First-principles data

1. Co-Cu compound Co$_2$Cu in I4/mmm: PET-OMat-S (machine-learned potential) bulk modulus B$_0$ 172 GPa
2. SiGe5N8 in R-3m: PET-OMAD-S (machine-learned potential) bulk modulus B$_0$ 240 GPa
3. InGa$_2$Sb$_2$Bi in P3m1: PET-OMAD-S (machine-learned potential) bulk modulus B$_0$ 43 GPa
4. WPN in P3m1: RPBE bulk modulus B$_0$ 239 GPa
5. LaSc in P4/mmm: DFT (LDA) bulk modulus B$_0$ 41 GPa
6. Y-Co-Ni compound YCo$_4$Ni in Cmmm: MACE-MPA-0 (machine-learned potential) bulk modulus B$_0$ 148 GPa
7. ZrTaMoWSi8 in P2: PET-OMAD-S (machine-learned potential) bulk modulus B$_0$ 174 GPa
8. CdZnSiO4 in Imma: MACE-MPA-0 (machine-learned potential) bulk modulus B$_0$ 159 GPa
9. Zn$_3$F$_2$Br$_4$ in I4/mmm: PET-MAD-S 1.6 (machine-learned potential) bulk modulus B$_0$ 39 GPa
10. ordered W$_{0.5}$Mo$_{0.5}$Ge$_{0.5}$Si$_{1.5}$ in Amm2: PET-MAD-S 1.6 (machine-learned potential) bulk modulus B$_0$ 191 GPa
11. Pt-Cu compound PtCu$_4$ in R$\bar{3}$m: MACE-MPA-0 (machine-learned potential) bulk modulus B$_0$ 157 GPa
12. Cu-Ni compound Cu$_3$Ni in Pm$\bar{3}$m: PET-OMat-S (machine-learned potential) bulk modulus B$_0$ 157 GPa
13. Co-Ir compound Co$_3$Ir in Pm$\bar{3}$m: PET-OMat-S (machine-learned potential) bulk modulus B$_0$ 113 GPa
14. germanium (Ge): PET-OMAD-S (machine-learned potential) bulk modulus B$_0$ 63 GPa; vs measured: bulk modulus = 75.2 GPa (diamond, 300 K)
15. antiperovskite Sr$_3$PbO: MACE-MPA-0 (machine-learned potential) bulk modulus B$_0$ 45 GPa
16. diamond cubic Si in Fd-3m: Tersoff (force field) bulk modulus B$_0$ 98 GPa; vs measured: bulk modulus = 97.8 GPa (single crystal, 293 K, from single-crystal elastic constants)
17. titanium dioxide (anatase): MACE-MPA-0 (machine-learned potential) bulk modulus B$_0$ 176 GPa; vs measured: bulk modulus = 183 GPa (anatase)
18. Ba$_2$ScGaO$_4$F$_2$ in I4/mmm: DFT (LDA) bulk modulus B$_0$ 146 GPa
19. cadmium aluminum gallium selenide CdAlGaSe$_4$ in I$\bar{4}$: PET-OMAD-S+D3(BJ) (machine-learned potential) bulk modulus B$_0$ 41 GPa
20. WSiC$_2$ in Pmn2$_1$: MACE-MPA-0 (machine-learned potential) bulk modulus B$_0$ 182 GPa
21. Pd-Pt compound Pd$_3$Pt$_5$ in I4/mmm: PET-OMat-S (machine-learned potential) bulk modulus B$_0$ 214 GPa
22. ordered InSe$_{0.25}$S$_{0.75}$ in Pm: DFT-PBEsol bulk modulus B$_0$ 33 GPa
23. Sc$_3$In$_2$Ga$_3$BAl$_3$N$_{12}$ in P3: DFT-PBEsol bulk modulus B$_0$ 174 GPa
24. Au-Cu-Sn compound AuCuSn$_2$ in Pnnm: PET-OMat-S (machine-learned potential) bulk modulus B$_0$ 75 GPa